{"compound": "PbGe", "space_group": "P63/mmc", "method": "PET-MAD-S 1.6 (machine-learned potential)", "remark": "doubtful: it relaxed to a cell whose proportions differ from the given one's by over 8%", "heat of formation [eV per atom]": 0.38}